Simulation summary

aqueous oxidation of the Si-B bond of SiH2(OH)-BH3⁻ (a cluster model of boron-doped silicon) by H2SO5, 3 further explicit waters, etchant at 1 mol/L, its parts already together, multistep oxidation; PBE0-D3(BJ)/SMD//B3LYP-D4 (remark: this method missed its lab check); Gibbs energy of the fourth transition state relative to the separated reactants (B-O forms, Si-B breaks, O-O breaks and 2 H transfers, 25 °C): 51.1 kJ/mol; free energy of the product complex with respect to the isolated reactants at 25 °C: -478.8 kJ mol⁻¹
Si-Si cleavage by HF₂⁻(aq) in SiGe modeled as the SiF₃-Si(SiH₃)(GeH₃)₂ cluster, 3 further explicit waters, etchant at 1 mol/L, associative path; ωB97M-V/SMD//B3LYP-D4 (remark: this method missed its lab check); free energy of the fourth TS referenced to the isolated reactants, Si-O forming, H transferred, T = 25 °C: 16.1 kJ mol⁻¹; Int4 free energy relative to the separate reactants at 25 °C (bond broken, new group on the centre): 1.0 kJ mol⁻¹; ΔG‡ of TS5 measured from the separated reactants (2 H transfers, 25 °C): 17.8 kJ mol⁻¹; free energy of the product complex with respect to the isolated reactants at 25 °C: -140.8 kJ mol⁻¹
the aqueous cleavage of the Si-N bond of SiF3-N(SiH3)2 (a cluster model of silicon nitride) by acid hydrolysis with H3O⁺, 2 further explicit waters, etchant at 1 mol/L, associative path; LC-ωPBE-D3(BJ)/SMD//B3LYP-D4 (remark: this method missed its lab check); fourth transition-state free energy with respect to infinitely separated reactants (silicon–nitrogen bond cleavage, 25 °C): 44.9 kJ mol⁻¹; free energy of the product complex with respect to the isolated reactants at 25 °C: -6.9 kJ mol⁻¹
Hf–O rupture in Hf(OH)₃–OZr(OH)₃ by O–O-retaining H₂O₂ in aqueous medium (cluster model, doped or mixed HfO₂), 3 further explicit waters, etchant at 1 mol/L, a path on which the metal first binds the new group; ωB97M-V/C-PCM//B3LYP-D4 (remark: this method missed its lab check; includes the metal's uptake of water; the metal may hold too few waters; forms with a further bridge, which can be much lower, were left out); Gibbs free energy of TS4 (Hf–O cleavage and H transfer) relative to the separated reactants at 25 °C: -93.5 kJ mol⁻¹; free energy of the product complex with respect to the isolated reactants at 25 °C: -114.8 kJ mol⁻¹
Ge-O bond breaking by HF(aq) in GeO₂ modeled as a Ge(OH)₃-OGe(OH)₃ cluster, 1 further explicit water, etchant at 1 mol/L, associative path; ωB97M-V/C-PCM//B3LYP-D4 (remark: this method missed its lab check); fourth transition-state free energy with respect to infinitely separated reactants (germanium–oxygen bond cleavage, 25 °C): 11.9 kJ mol⁻¹; free energy of the product complex with respect to the isolated reactants at 25 °C: 14.4 kJ mol⁻¹
aqueous HF-mediated cleavage of Si-O in SiF₃-OAl(OH)₃⁻, a cluster mimicking Al silicate, 3 further explicit waters, etchant at 1 mol/L, associative path; ωB97M-V/SMD//B3LYP-D4 (remark: this method missed its lab check; in ωB97M-V/SMD it lies below a neighboring minimum, so is no barrier from that side; includes the metal's uptake of water; the metal may hold too few waters; forms with a further bridge, which can be much lower, were left out); ΔG(isolated reactants → H-transfer TS4) at 25 °C: -9.9 kJ mol⁻¹
the aqueous cleavage of the Si-O bond of Si(OH)F2-OSi(OH)3 (a cluster model of SiO2) by two HF, 3 further explicit waters, etchant at 1 mol/L, its parts already together, associative path; LC-ωPBE-D3(BJ)/SMD//B3LYP-D4 (remark: this method missed its lab check; in ωB97M-V/SMD it lies below a neighboring minimum, so is no barrier from that side); ΔG(isolated reactants → H-transfer TS4) at 25 °C: -2.5 kJ mol⁻¹
rupture of the Si–O linkage of Si(OH)₃–OSi(CH₃)₃ by aqueous H₃PO₄, as a cluster model of a silylated oxide or low-k film, 3 further explicit waters, etchant at 1 mol/L, associative path; r²SCAN-D4/SMD//B3LYP-D4 (remark: this method missed its lab check); ΔG(isolated reactants → H-transfer TS4) at 25 °C: 66.8 kJ mol⁻¹; free energy of the adduct INT4 relative to the isolated reactants at 25 °C: 69.4 kJ mol⁻¹; free energy of the product complex with respect to the isolated reactants at 25 °C: 19.8 kJ mol⁻¹
reaction of Si(NH₂)(OH)₂-N(SiH₃)₂ (cluster model of silicon nitride) with HO₂⁻ in water that cleaves the Si-N bond of the cluster while leaving the O-O bond of HO₂⁻ intact, 3 further explicit waters, etchant at 1 mol/L, associative path; PBE0-D3(BJ)/SMD//B3LYP-D4 (remark: this method missed its lab check; in ωB97M-V/SMD it lies below a neighboring minimum, so is no barrier from that side); ΔG(isolated reactants → H-transfer TS4) at 25 °C: 41.3 kJ mol⁻¹
aqueous H₂O₂ etch step on an oxidized Zr nitride surface (cluster Zr(OH)₃-NHZr(OH)₃, Zr-N bond broken, O-O bond kept), 3 further explicit waters, etchant at 1 mol/L, a path on which the metal first binds the new group; ωB97M-V/SMD//B3LYP-D4 (remark: this method missed its lab check; includes the metal's uptake of water; the metal may hold too few waters; forms with a further bridge, which can be much lower, were left out); Gibbs free energy of TS4 (Zr–N cleavage and H transfer) relative to the separated reactants at 25 °C: -118.0 kJ mol⁻¹; free energy of the product complex with respect to the isolated reactants at 25 °C: -219.7 kJ mol⁻¹
Ge-Ge bond cleavage in Ge(OH)F₂-GeH₃ (a cluster model of germanium) by HF₂⁻ in aqueous solution, 3 further explicit waters, etchant at 1 mol/L, associative path; r²SCAN-D4/SMD//B3LYP-D4 (remark: this method missed its lab check); fourth transition-state free energy with respect to infinitely separated reactants (2 hydrogen transfers, 25 °C): 101.1 kJ mol⁻¹; free energy of the product complex with respect to the isolated reactants at 25 °C: -11.7 kJ mol⁻¹
aqueous cleavage of the Si-O bond of SiF3-OAl(OH)3⁻ (a cluster model of a silicate of Al) by F⁻, 3 further explicit waters, etchant at 1 mol/L, associative path; PBE0-D3(BJ)/SMD//B3LYP-D4 (remark: this method missed its lab check; continuum solvation is poor at so high a charge; includes the metal's uptake of water; the metal may hold too few waters; forms with a further bridge, which can be much lower, were left out); fourth transition-state free energy with respect to infinitely separated reactants (silicon–oxygen bond cleavage, 25 °C): 49.1 kJ mol⁻¹; free energy of the product complex with respect to the isolated reactants at 25 °C: 17.5 kJ mol⁻¹
the aqueous cleavage of the Si-O bond of Si(OH)2F-OH by water (helped by H3PO4), 3 further explicit waters, etchant at 1 mol/L, associative path; ωB97M-V/C-PCM//B3LYP-D4 (remark: this method missed its lab check); fourth transition-state free energy with respect to infinitely separated reactants (silicon–oxygen bond cleavage, 25 °C): 62.8 kJ mol⁻¹; free energy of the product complex with respect to the isolated reactants at 25 °C: 15.3 kJ mol⁻¹
the aqueous cleavage of the Zr-O bond of ZrF3-OZr(OH)3 (a cluster model of ZrO2) by H3PO4, 3 further explicit waters, etchant at 1 mol/L, a path on which the metal first binds the new group; ωB97M-V/C-PCM//B3LYP-D4 (remark: this method missed its lab check; includes the metal's uptake of water; the metal may hold too few waters; forms with a further bridge, which can be much lower, were left out); fourth transition-state free energy with respect to infinitely separated reactants (zirconium–oxygen bond cleavage, 25 °C): -136.6 kJ mol⁻¹; free energy of the product complex with respect to the isolated reactants at 25 °C: -122.5 kJ mol⁻¹
V–O bond cleavage in VO(OH)₂-OVO(OH)₂ (a cluster model of V₂O₅) by H₂O₂ in aqueous solution with the reagent's O–O bond left intact, 3 further explicit waters, etchant at 1 mol/L, a path on which the metal first binds the new group; r²SCAN-D4/SMD//B3LYP-D4 (remark: this method missed its lab check; includes the metal's uptake of water; the metal may hold too few waters; forms with a further bridge, which can be much lower, were left out); fourth transition-state free energy with respect to infinitely separated reactants (vanadium–oxygen bond cleavage, 25 °C): 16.3 kJ mol⁻¹; free energy of the product complex with respect to the isolated reactants at 25 °C: 5.9 kJ mol⁻¹
NH₂O⁻ attack in aqueous solution that breaks the Si–Si bond of SiH₂-Si on a (100)-type edge of a ten-atom silicon cage passivated with hydrogen, 3 further explicit waters, etchant at 1 mol/L, associative path; r²SCAN-D4/SMD//B3LYP-D4 (remark: this method missed its lab check); ΔG(isolated reactants → H-transfer TS4) at 25 °C: 48.0 kJ mol⁻¹; free energy of the product complex with respect to the isolated reactants at 25 °C: -36.5 kJ mol⁻¹